DFT results

CsLaTe$_{2}$I (P$\bar{3}$m1) by r2SCAN+rVV10 → net spin moment 0.00 Bohr magnetons per atom
YAu6Cd (P4/mmm) by GGA-PBE → net spin moment 0.00 Bohr magnetons per atom